HISS run on unsaturated Si bond (backing atoms Ge, Ge, O) in the vicinity of the boundary between HfO2/SiO2 and Si0.75Ge0.25(001) constrained to the Si in-plane lattice parameter, 0.4 Å into the Si0.75Ge0.25 from interface 4, the lower (001) face of Si0.75Ge0.25 against SiO2, total charge -1, reaction: Si-H + H in a bond of the channel → bare Si + H2 (remark: one path at one site in one model; the bonds that change differ from those named; the products have a lower arrangement; the same calculation in HSE06 missed its lab check) finished: energy of the final state relative to the neutral dangling bond alone, H2 in the gas and an electron at the conduction edge of Si0.75Ge0.25 = -0.07 eV